DFT results

AlCl3 on amorphous SiO2 bearing 2.1 nm⁻² –OSi(CH3)3 and 2.1 nm⁻² OH, coverage 0.69 per nm², intact by RPA+rSE@PBEsol//r2SCAN+rVV10 (remark: not checked against measurements; distant slab atoms move, so it may depend on the cell's size; one small patch, and a learned potential made the glass; counts from the monomer, though the vapour can be largely dimers; the surface is metastable, as it has a lower form) => adsorption energy (negative if bound) -1.66 eV